Calculated properties

NiPdSn2S6 in Cm, at the lattice parameters of PdPtSn2S6 by r²SCAN+rVV10 => mean NN distance 2.344 Å, average distance from the Ni site to its 4 nearest neighbors 2.271 Å
BaPbTi2O6 in Amm2 by DFT-LDA => theoretical band gap 1.79 eV
Al7P6Sb in Cm, uniaxially strained by +1.5% along [010], zero transverse strain by BEEF-vdW => electron effective mass 0.35 m0
Sn2OF2 in P42/nmc by SevenNet-l3i5 (machine-learned potential) => formation enthalpy -1.87 eV atom⁻¹
MgCu2O3 in Cmmm by r2SCAN meta-GGA => mean density of states in a window of roughly ±0.2 eV centred on EF 0.363 states/eV per atom
Pt2Ni2Ge3Si in Pm by GGA-PBEsol => formation enthalpy -0.50 eV atom⁻¹
W2FePt9 in P4/mmm by GGA-PBEsol => formation enthalpy -0.16 eV atom⁻¹
MnPtFe6 in P-6m2 by rev-vdW-DF2 (remark: doubtful: it includes the strain energy of another functional's geometry) => formation enthalpy 0.19 eV atom⁻¹
Fe6GaSi in P-6m2 by MS2 => mean density of states in a window of roughly ±0.2 eV centred on EF 0.515 states/eV per atom, spin polarization ratio near the Fermi energy -5.53 %, largest local magnetic moment (spin contribution) 2.200 μB
ordered AlAs0.25Sb0.75 in I-42m by r2SCAN meta-GGA => electron effective mass 0.24 m0
URh2Si2 in Fmmm, +2.25% biaxial strain in the (110) plane, other dimensions held by HSE06 hybrid DFT => theoretical band gap 0.00 eV
ordered InAs0.5P0.5 in P1 by r2SCAN meta-GGA => cell volume per atom 27.1 A^3/atom
NbGe2 (niobium digermanide) in I4/mmm, +1.5% biaxial strain parallel to (001), zero out-of-plane strain by HSE06 hybrid DFT => mean density of states in a window of roughly ±0.2 eV centred on EF 0.264 states/eV per atom, average band velocity magnitude at EF 8.261 10⁵ m/s, strain energy 8.280 meV per atom, mean in-plane stress (negative in compression) 5.467 GPa
Ti2Pt3 in Cmcm, +2.4% [001] uniaxial strain by GGA-PBEsol => mean density of states in a window of roughly ±0.2 eV centred on EF 0.634 states/eV per atom, strain energy 6.550 meV per atom, uniaxial stress (tension positive) 5.960 GPa
AcInOS2 in P4/nmm by HSE06 hybrid DFT => a-axis lattice constant 4.133 Å, lattice parameter c 13.04 Å, crystallographic density Dx 6.293 g/cm^3, mean NN distance 2.411 Å
ordered Sr2Al2.5Ga0.5 in Amm2 by r2SCAN meta-GGA => cell volume per atom 30.0 A^3/atom
SrPbGeSe4 in Ama2 by MN12-SX => theoretical band gap 2.01 eV
Co4Si5 in I4/mmm by GGA-PBEsol => mean density of states in a window of roughly ±0.2 eV centred on EF 0.437 states/eV per atom
scheelite-type barium molybdate(VI), +3% [100] uniaxial strain by HSE06 hybrid DFT => theoretical direct band gap 5.653 eV, hole conductivity effective mass (directional harmonic mean) 3.190 m0, strain energy 2.473 meV per atom, uniaxial stress (tension positive) 1.664 GPa; vs experiment: unstrained BaMoO4 (scheelite, I41/a): optical gap = 4.5 eV (powder, ball-milled 5 h at 500 rpm, crystallite size 24 nm, UV-Vis absorption)
FeNi2Au in R-3m by PET-OMat-S (machine-learned potential) => C44 46.42 GPa, VRH Poisson's ratio 0.371, longitudinal wave velocity of the polycrystalline aggregate 4.366 km s⁻¹, vt (polycrystal) 1.980 km s⁻¹, θD from elastic constants 281.6 K
Ti2Pt2S3Se5 in Pm by r²SCAN+rVV10 => a-axis lattice constant 6.198 Å, unit-cell parameter b 3.580 Å, lattice parameter c 11.39 Å, crystallographic density Dx 6.417 g/cm^3, mean NN distance 2.464 Å, β (conventional cell) 90.03 degrees
Ba2SrWSe6 in C2/m by DFT-LDA (remark: doubtful: it includes the strain energy of another functional's geometry) => formation enthalpy -1.18 eV atom⁻¹
PtTe2O6F2 in P-3 by LDA (VWN) => mean density of states in a window of roughly ±0.4 eV centred on EF 0.407 states/eV per atom
Mg2MnCl6 in C2/m, spin-paired calculation by rev-vdW-DF2 => E − EFM (FM-initialized reference) 1919 meV per Mn atom